Simulation summary

Al2O3(0001) (α phase, clean surface), surface O atom (bonded to 3 Al, and to B of the adsorbate; 0.1 Å above the adsorbate-free surface's top heavy atom) beside intact adsorbed BMe3, surface concentration Γ = 0.73 nm⁻² / r2SCAN+rVV10 / min. O-Al bond distance 1.77 Å / O-Al bond length (max) 2.08 Å / d(O–B_ads) 1.67 Å
O vacancy with 2 N in place of 2 O beside it near the interface of orthorhombic Hf0.5Zr0.5O2(100) on amorphous Al2O3, 0.0 Å deep in a-Al2O3, measured from interface 1 / HSE06 (remark: one site in one model) / net spin polarization N↑ − N↓ in charge state -1 1 μ_B / peak single-atom spin from Hirshfeld population analysis, on Zr, in the -1 charge state 0.33 μ_B
reaction Al(acac)Cl2* → AlCl2* + acac* on Al/Cu-terminated η2-CuAl(001) (axes b < c < a), acac: acetylacetonate / RPBE//rev-vdW-DF2 (remark: this method puts whole depositions too far uphill) / reaction energy at infinite separation of the adsorbed species 0.41 eV
dissociation of adsorbed TaI5 into TaI4* and I* on Si-terminated TaSi2(10-12) bearing 6.5 CH3 per nm², simulation cell of 1.53 nm² in the surface plane / r2SCAN+rVV10//rev-vdW-DF2 (remark: the same calculation in rev-vdW-DF2 missed its lab check on clean surfaces' barriers; the surface itself rearranges; the clean surface was searched harder than the layer; it binds differently on the clean surface; the clean surface's value is doubtful) / ΔETS relative to the clean surface (gas-phase reference for both) 1.81 eV
baddeleyite-type HfO2, (Nb_{Hf} + S_{O}) complex, charge -1, spin 1, on the O site with 3 Hf at a mean 2.08 Å, about C1 symmetry, nucleus: Hf with 6 O at 2.04 to 2.34 Å and 1 S at 2.37 Å, 4.41 Å from the atom with the most spin / DD-PBE0 on HSE06 geometries / Voronoi spin population of the atom 0.020 electrons
reaction NiCp(NO)(g) + 5/2 N2H4(g) → Ni(s) + 5 HCN(g) + 5 H2(g) + NO(g) / r2SCAN+rVV10//rev-vdW-DF2 (remark: this method missed its lab check, putting depositions too far uphill) / reaction energy without zero-point or thermal corrections 6.87 eV / ΔrG at 200 °C, pi = 1 bar for every gas 0.30 eV / ΔrG at 300 °C, pi = 1 bar for every gas -0.76 eV / ΔrG at 400 °C, pi = 1 bar for every gas -1.84 eV
non-crystalline Ga-Zn oxide of metal composition Ga:Zn = 1:2, O atom (bonded to 1 Ga and 3 Zn; 3.71 Å from the defect) at interstitial H (charge -1; as a hydroxyl; nearest metals Ga at 2.4 Å, Zn at 2.4 Å, Zn at 2.5 Å, Zn at 2.6 Å and Zn at 2.7 Å) / r2SCAN (remark: such values missed their lab check; a learned potential made the glass; metals trap two of the electrons, and in HSE06 such forms are almost never as stable as charge +1) / NQCC C_Q for ¹⁷O -1.78 MHz / η (EFG) 0.59
rutile (TiO2), point defect Cr_{Ti}, M_tot = 2 μ_B at q = 0, M_tot = 3 μ_B at q = -1 / HSE06 + one-dimensional multiphonon theory (remark: depends on the cell's size; the host also self-traps holes; near or past the s-wave limit, so it only shows fast capture; such values missed their lab check badly, and real capture can be far faster) / direct multiphonon hole capture cross-section at 300 K, charge state -1 5.5e-14 cm² / direct multiphonon hole capture cross-section at 150 K, charge state -1 8.9e-14 cm² / direct multiphonon hole capture cross-section at 450 K, charge state -1 4.1e-14 cm² / nonradiative hole capture coefficient at 300 K, direct multiphonon emission, for a centre initially in charge state -1 4e-07 cm³/s / apparent activation energy Eσ for hole capture at charge -1, from the cross-section near 300 K -0.02 eV
InP [F-43m], knocked-on indium atom, one simulation of a primary knock-on atom with 4 bonds to phosphorus, 0 K cell of 144 atoms, launched with 11.9 eV roughly 3° off [111] and 3° from head-on toward a bonded neighbor, launch line passing 0.1 Å from the phosphorus atom 2.5 Å ahead / r2SCAN molecular dynamics / distance of the primary knock-on atom (PKA) from its initial position at 834.96 fs 4.21 Å
Ru/o-ZrO2/Ru stack in short circuit ((111)-oriented Pca2_1 film, (0001)-oriented metal), 6 cation planes thick, hcp Ru strained to fit the film, abrupt single-domain model, polarization counted from cubic fluorite, polarized from bottom to top, with one O vacancy just above cation plane 4 from the bottom (by its place in the cubic fluorite), on a site that is threefold in the bulk, one per 46 Å², neutral cell / r2SCAN+rVV10 (remark: not checked against measurements) / Bader electron transfer from the defect to the bottom electrode atoms 0.12 / defect-induced change in total Bader electron population of the top electrode's host atoms 0.23
IrF6* → IrF5* + F* on Ir(211) precovered with 7.3 CO/nm², simulation cell of 1.09 nm² in the surface plane / RPBE//rev-vdW-DF2 (remark: the layer has a lower arrangement that the search missed; the barrier may be too high, as the path starts above the reactants' lowest state; the layer rearranges into a higher form than its reference, and a lower one may exist) / ETS − EIS, with the adsorbed reactant as initial state 0.91 eV
adsorbate-free GaP(110), etch step *GaBr2 + Br2(g) → *GaBr2-Br + Br (on 1 P), where Br is shared with Ga (Br2 splitting its Br-Br bond; once the site has reacted with 2 Br2), periodic slab with a lateral area of 1.25 nm² / r2SCAN+rVV10 (remark: the molecule first splits at other atoms; the saddle covers only a later part of the step) / zero-point correction to the activation barrier (from the start of the path) -0.01 eV / ΔZPE (separated reactants → TS) 0.01 eV
migration of the complex of substitutional Mg and a vacancy on Al sites along the Σ3 (111) symmetric tilt grain boundary about [1-10] in CsCl-structured IrAl / PBEsol (remark: not checked against measurements) / migration barrier along [1-10] 1.56 eV / migration barrier along [11-2] 1.56 eV / migration barrier along the easiest direction, referenced to bulk -1.22 eV / migration barrier in the easiest direction minus the bulk's, plus the segregation energy 0.34 eV
freestanding (100)-oriented Hf0.5Zr0.5O2 thin film 6 cation layers thick, cut from the ferroelectric orthorhombic Pca2_1 phase, polar axis c, Hf and Zr in alternate planes, 1×2 cell, bare, doped with 1 Ce for Hf per 51 Å² cell, dopants in the middle layers / PBEsol on r2SCAN+rVV10 geometries (remark: not checked against measurements) / solution energy per cerium atom from fluorite CeO2, releasing monoclinic HfO2 0.563 eV per Ce
Pd(111) (clean surface), C atom (in C2H5; bonded to 2 H and C, and to Pd of the surface) of the adsorbed product of the step ZnEt2 → ZnEt* + Et*, surface concentration Γ = 0.95 nm⁻² / PBEsol ΔSCF on r2SCAN+rVV10 geometries (remark: not checked against measurements; the product may have lower forms) / C 1s core-level shift vs. C bonded to 3 H and C in gaseous DEZ (adsorbate-free surface work function added) -1.79 eV
individual P atom on the (0001) surface of Hf / r2SCAN+rVV10 (remark: this method missed its lab check on barriers; the program warned about an electronic state; the slab's magnetism may be an artefact) / minimum activation energy for surface diffusion by hopping 0.198 eV
amorphous SiOₓ with x = 1.5 (modelled as Si44O66), reaction Si-Si + HCl → Si-Cl + H-Si of one molecule with one Si-Si bond, at one 2.42 Å bond picked for a low product, with the attacked Si bonded to 2 O and 2 Si, and the leaving Si to 2 O and 2 Si at angles of 102°, 111° and 117° to the bond / PBE0-D3(BJ) on r2SCAN+rVV10 geometries (remark: not checked against measurements; the glass is a bond-switching model) / reactant complex energy with respect to the isolated molecule and the empty glass -0.16 eV
TiN [Fm-3m], ordered O-for-N substitution (1 per 8 N sites), neutral Ti8N7O cell of symmetry Fm-3m, in tension along [100], other stresses relaxed / r2SCAN / true stress at 12.5% elongation 29.7 GPa / true stress at 15% elongation 29.4 GPa / true stress at 17.5% elongation 28.4 GPa
trivalent Ge center back-bonded to two Ge atoms and one O atom near the Ge(001)/HfO2 interface, 0.4 Å into the Ge from interface 2, the lower (001) face of Ge against HfO2, total charge -1, reaction: Ge-H + H in a bond of the channel → bare Ge + H2 / r2SCAN + transition-state theory with a kT/h prefactor (remark: one path at one site in one model; the bonds that change differ from those named; may include a change elsewhere in the stack; an end point may not be fully relaxed; the path dips below its start; the reactants have a lower arrangement; not checked against measurements) / log10 kf (kf in s⁻¹, ZPE-corrected) at 125 °C 7.0 / log10 kf (kf in s⁻¹, ZPE-corrected) at 400 °C 9.7
wurtzite AlN [P63mc], (O_{N} + Ti_{Al}) complex, charge 0, spin 1, about Cs symmetry, nucleus: Al with 4 N at 1.84 to 1.91 Å, 3.15 Å from the atom with the most spin, mean of 2 alike / HSE06 (remark: the isotropic part lacks core polarization) / aluminum-27 A-tensor principal value closest to zero 5.95 MHz / aluminum-27 A-tensor principal value ranked second by magnitude 6.01 MHz / largest-magnitude principal component of A(²⁷Al) 8.00 MHz
amorphous InGaZnO_x (In/Ga/Zn molar ratio 2/1/3), 36 Zn atoms, defect-free, melt-quenched sample 5 / LAK on r2SCAN geometries (remark: such values missed their lab check; a learned potential made the glass) / average absolute nuclear quadrupole coupling constant C_Q of ⁶⁷Zn across all sites 21.6 MHz / magnitude of the ⁶⁷Zn quadrupole coupling constant C_Q averaged over the 29 atoms with 4 O nearest neighbors 21.1 MHz / magnitude of the ⁶⁷Zn quadrupole coupling constant C_Q averaged over the 6 atoms with 5 O nearest neighbors 19.1 MHz
zinc-blende ZnS(110), with one H2S for each top Zn, a third of them split into SH and H, band of the free S-H stretch of weakly hydrogen-bonded SH2 bonded to Zn (one mode per cell) at the reacting site after the step S-H* + HfCl4 → S-HfCl3* + HCl, 1.2 nm² cell / r2SCAN+rVV10 (remark: not checked against measurements; the product may have lower forms) / surface-normal component of the infrared intensity per cell 0.4 km/mol
α-cristobalite SiO2(101) with a single-silanol surface concentration of 4.9 × 10¹⁴ cm⁻², reaction O-Zr(NEtMe)3* + H → O-Zr(NEtMe)2(NMeCHMe)* + H2 (hydrogen abstraction by a radical; following O-H* + Zr(NEtMe)4 → O-Zr(NEtMe)3* + HNEtMe; the grafted Zr is bonded to one O and one OH of the surface), periodic cell with a 1.63 nm² cross section / RPBE//r2SCAN+rVV10 (remark: not checked against measurements; the saddle may be that of another motion) / activation energy Ea measured from the adsorbed state 0.03 eV / energy of the activated complex with the isolated reactants taken as zero 0.01 eV / transition-state energy relative to the adsorbed products 0.95 eV / overall barrier for reaction and desorption, taken as the largest uphill energy difference from any earlier to any later state 0.03 eV
β-Si3N4, (Al_{Si} + Si_{N}) complex, N site surrounded by 3 Si atoms averaging 1.74 Å away, m_tot(q = 0) = 0 μB, m_tot(q = -1) = 1 μB, q = 0 not in its ground-state configuration / DD-r2SCAN (remark: a lower electronic state was found; one charge is never the lowest (negative U); the pair isn't bound at some charges; such values missed their lab check) / vertical emission energy for recombination of a conduction band electron with the defect in charge state 0 2.13 eV / vertical photoionization energy for electron emission from charge state -1 4.73 eV / vertical PL energy, valence band hole captured by the defect at q = -1 2.22 eV / vertical hole photoionization energy of the defect in charge state 0 4.82 eV